We ran r2SCAN+rVV10 on single Ta adatom on a free-standing h-BN monolayer containing a single B vacancy (at the transition state for passing through) and found that its atom–sheet distance, measured from the sheet's mid-plane is 0.49 Å, its Bader charge on the Ta atom is 1.56 e, its Ta magnetic moment (Hirshfeld) is 0.01 Bohr magnetons, its total magnetic moment is 0 Bohr magnetons, its r_min(Ta–N) is 1.88 Å and its r_min(Ta–B) is 2.65 Å.